formula; system; functional; remark; result
gas-phase reaction CH3CHNC(CH3)NC(CH2)CH3 → CH3CHNC(CH3)NH + CH2CCH2; -; CCSD(T)//PBE0-D3(BJ); not checked against measurements; molar enthalpy of reaction at 298 K 136.7 kJ/mol
the gas-phase reaction SiH2(CH3)2 → SiH2CH3 + CH3; -; PBE0-D3(BJ); not checked against measurements; "molar enthalpy of reaction at 298 K 364.2 kJ/mol; reaction entropy change, ΔS_r, at 298 K and 1 bar 166 J/(mol K)"
gas-phase oxidative addition Ru(tmm)(CO)2 + CH3CH2I → Ru(C2H5)(tmm)I(CO)2; tmm: trimethylenemethane; PBE0-D3(BJ)//ωB97X-D3(BJ); "the same calculation in ωB97M-V missed its lab check on transition metals' reaction enthalpies; a species has a lower, rearranged form"; enthalpy change from reactants to products at 298 K -37.2 kJ/mol
gas-phase reaction SiMe3(NHSiMe3) + H2O → SiMe2(NHSiMe3)(OH) + CH4; -; ωB97M-V//PBE0-D3(BJ); -; "reaction enthalpy change, ΔH_rxn (298 K) -111.6 kJ/mol; Gibbs free energy of reaction at 298 K and 1 bar -109 kJ/mol; Gibbs free energy of reaction at 500 K and 1 bar -108 kJ/mol; Gibbs free energy of reaction at 700 K and 1 bar -106 kJ/mol"